Computed values

PtAu2Sn4 (space group C2/m); r2SCAN; width of hyperbolic range: 0.00 eV; mean interband ε2 from 800 to 2500 nm: 38
Au$_{5}$AgPd$_{6}$ (space group P2/m, monoclinic); r2SCAN; width of hyperbolic range: 0.00 eV; mean interband ε2 from 800 to 2500 nm: 25